Computed values

| Compound | Space group | System | Method | Result |
|---|---|---|---|---|
| HfTe₂ (hafnium(IV) telluride) | P3̄m1 | at 8 GPa | PBE+D3(BJ) | change in volume -13.93 % |
| Tl₂CuSr₂O₆ | Cmce | -0.8% uniaxial strain along [010] | DFT-PBEsol | lattice constant a 5.289 Å; lattice constant b 22.33 Å; lattice constant c 5.326 Å; density 7.852 g/cm³; mean distance to the nearest neighbour 2.102 Å; shortest distance from Tl to its first shell of neighbours 2.038 Å |